DFT results

Task: estimate the r2SCAN result for BaAu3In4 in P4/mmm.
Answer: wavelength of the reflectance dip 720 nm and reflectivity at the bottom of the spectral dip 64 %